Simulation summary

| Formula | Space group | System | Method | Result |
|---|---|---|---|---|
| orthorhombic MgGeN2 | Pna21 | (210) surface | r²SCAN | surface energy 2.01 J/m² |
| BaS$_{8}$ | C2 | - | r²SCAN | bulk modulus 14 GPa |
| magnesium metavanadate | C2/c | - | r²SCAN+U | shear modulus 5.4 GPa; Young's modulus 13.2 GPa |
| HfNb$_{2}$Cu | P4$_{2}$/mmc | - | Eliashberg theory (on r²SCAN's linear response, with PBEsol's spin-orbit correction) | Sommerfeld coefficient γ in r2SCAN, with any correction for spin-orbit coupling 20.14 mJ/(mol K²); superconducting temperature by anisotropic Eliashberg theory in r2SCAN, with any correction for spin-orbit coupling 10.4 K; electron-phonon coupling λ 1.06; superconducting temperature by isotropic Eliashberg theory in r2SCAN, with any correction for spin-orbit coupling 9.7 K; spread of the superconducting gap over the Fermi surface in r2SCAN, with any correction for spin-orbit coupling 63 %; London penetration depth without defects in r2SCAN, with any correction for spin-orbit coupling 81 nm |
| Te3Se | P3m1 | - | r²SCAN+rVV10 | density 6.21 g/cm³; energy above competing phases 61 meV/atom; cohesive energy 2.51 eV/atom |
| SrCaTa$_{3}$NbSi$_{8}$O$_{28}$ | P1 | - | r²SCAN | bulk modulus 30 GPa |
| RuOsGa2Al2 | P4/mmm, no. 123 | - | r²SCAN | magnetic moment 0.00 μB per atom |
| CaMgMn$_{2}$O$_{4}$ | Pc | - | HSE06 | calculated least direct gap 2.98 eV |
| CsK$_{3}$ZnO$_{3}$ | Cc | - | r²SCAN | formation energy -1.35 eV per atom |
| gallium antimonate | P2$_{1}$/c | temperature: 300 | Boltzmann equation in PET-MAD, on a structure that the potential relaxed and DFT didn't | share of the lattice thermal conductivity that is tunnelling between modes at 300 K by the Boltzmann equation in a learned potential 1.90 %; share of the heat-carrying phonons' scattering that is by four-phonon collisions at 300 K by the Boltzmann equation in a learned potential 4.7 %; free path beyond which half of the heat is carried at 300 K by the Boltzmann equation in a learned potential 41.3 nm; lattice thermal conductivity along a at 300 K by the Boltzmann equation in a learned potential 24.06 W/(m K); lattice thermal conductivity along b at 300 K by the Boltzmann equation in a learned potential 15.63 W/(m K); lattice thermal conductivity along c at 300 K by the Boltzmann equation in a learned potential 20.50 W/(m K) |
| CoCuSi$_{4}$ | R$\bar{3}$m | - | r²SCAN | density 4.87 g/cm³; energy above competing phases 110 meV/atom; cohesive energy 4.65 eV/atom; states at Fermi level 0.26 per eV per atom |
| Sc$_{3}$HfTe$_{4}$ | P$\bar{3}$m1 | - | r²SCAN | formation energy -1.13 eV per atom |
| AlVO4 | C2/m | - | r²SCAN+U | calculated band gap 2.75 eV |
| ordered Sn$_{0.75}$Ge$_{0.25}$S | R3 | gap: HSE06, wavelength: 1000, thickness: 500 | r²SCAN with independent particles and HSE06's gap | spread of the onset of absorption between polarisations 0.01 eV; absorption coefficient at 1000 nm 0.00 per μm; limiting solar efficiency of a film 500 nm thick 21.6 %; electronic permittivity by independent particles 10.30 |
| BaW$_{2}$O$_{6}$ | C2/m | - | r²SCAN+U | volume 15.7 Å³ per atom |
| Hf4Ru7As6 | Im-3m | - | PBEsol | shear modulus 94 GPa; Young's modulus 247 GPa |
| CaFeC | P42/nnm | - | r²SCAN | density 3.63 g/cm³; energy above competing phases 326 meV/atom; cohesive energy 4.62 eV/atom; states at Fermi level 0.40 per eV per atom |
| Zn2Ti3O8 | P31c | - | r²SCANh, of the electrons alone, at long wavelengths | birefringence 0.321; refractive index 2.178 |
| Tl$_{2}$InGaTe$_{4}$ | P4$_{2}$/mcm | - | r²SCAN+rVV10 | density 7.22 g/cm³; energy above competing phases 4 meV/atom; cohesive energy 3.01 eV/atom |
| Sr$_{2}$HgSn | Fm$\bar{3}$m | - | r²SCAN | volume 32.7 Å³ per atom |
| TiMoSi4 | Cccm | - | r²SCAN | magnetic moment 0.00 μB per atom |
| FePd9O10 | P2/m | - | r²SCAN+U | volume 12.5 Å³ per atom |
| ordered CuSe$_{0.5}$S$_{0.5}$ | R3m | start: r²SCAN | G₀W₀@r²SCAN | lifetime of electrons at 2 eV by G0W0 7.1 fs; inelastic mean free path of electrons at 2 eV by G0W0 1.2 nm; lifetime of holes at 2 eV by G0W0 1.9 fs; inelastic mean free path of holes at 2 eV by G0W0 0.2 nm; inelastic mean free path of electrons at 5 eV by G0W0 1.8 nm |
| Ag$_{6}$Sn$_{3}$Ge$_{3}$Si$_{4}$P$_{12}$ | Cm | - | r²SCAN+rVV10 | magnetic moment 0.00 μB per atom |